Calculated properties

| compound | method | remark | result |
|---|---|---|---|
| YOF (0001) with a Hf (0001) overlayer | r2SCAN+rVV10 with HSE06 band edges | - | n-type barrier height 1.77 eV |
| CaF2 (111) with a CuPd (110) overlayer | r2SCAN+rVV10 with HSE06 band edges | - | n-type barrier height 4.20 eV |
| orthorhombic CuTe (001) on top of cubic AlP (110) | r2SCAN+rVV10 with HSE06 band edges | this method failed a lab check: a barrier's change between two metals on one substrate | n-type barrier height 1.11 eV; p-type barrier height 1.15 eV |
| bcc Mo (110) on top of tetragonal Si3Ge (112) [diamond structure (110)] | r2SCAN+rVV10 with HSE06 band edges | this method failed a lab check: a barrier's change between two metals on one substrate | n-type barrier height 0.320 eV; p-type barrier height 0.505 eV |
| β-Mo2N (001) on top of cubic ScNiSb (100) | r2SCAN+rVV10 with HSE06 band edges | this method failed a lab check: a barrier's change between two metals on one substrate | n-type barrier height 0.214 eV; p-type barrier height 0.146 eV |
| hexagonal Pt2Ge (10-11) on top of hexagonal AlN (10-10) | r2SCAN+rVV10 with HSE06 band edges | this method failed a lab check: a barrier's change between two metals on one substrate | n-type barrier height 2.92 eV; p-type barrier height 2.73 eV |
| I4/m Nb4N5(100) on P63mc InN(0001)B, fit 2 | r2SCAN+rVV10 with HSE06 band edges | this method failed a lab check: a barrier's change between two metals on one substrate | n-type barrier height -0.856 eV; p-type barrier height 1.54 eV |
| fcc Cu (111) on top of orthorhombic PdF4 (110) | r2SCAN+rVV10 with HSE06 band edges | this method failed a lab check: a barrier's change between two metals on one substrate | n-type barrier height 0.817 eV; p-type barrier height 2.14 eV |
| P63/mmc Be(10-10) on I41/a CaMoO4(112) | r2SCAN+rVV10 with HSE06 band edges | this method failed a lab check: a barrier's change between two metals on one substrate | n-type barrier height 0.360 eV; p-type barrier height 4.46 eV |
| P63/mmc PdTe(0001) on P63/mmc LaSeF(0001), fit 4 | r2SCAN+rVV10 with HSE06 band edges | this method failed a lab check: a barrier's change between two metals on one substrate | n-type barrier height -0.0286 eV; p-type barrier height 2.48 eV |
| GdSi2 on Ge (001) | r2SCAN with HSE06 band edges | 4f levels left out | n-type barrier height 0.271 eV; p-type barrier height 0.382 eV |
| P4132 Ta3Al2C(110) on R-3m RbLuS2(0001) | r2SCAN+rVV10 with HSE06 band edges | this method failed a lab check: a barrier's change between two metals on one substrate | n-type barrier height 2.97 eV; p-type barrier height 0.266 eV |